Simulation summary

Within GFN1-xTB (tight binding), ordered Ge₀.₂₅Si₀.₇₅C (P3m1) is found to have an incompressibility of 194 GPa.